SevenNet-l3i5+D3(BJ) (machine-learned potential) gives CsLiTeBr2Cl4 (space group C2, no. 5) a bulk modulus B0 of 12 GPa.
hybrid DFT (HSE06) predicts that the neutral Ge self-interstitial in Ba9Ge4O (space group C2/m, no. 12) (28-atom host supercell) has a theoretical widest gap in the density of states around EF of 0.325 eV and a theoretical energy separation between the highest filled and lowest empty states of 0.028 eV.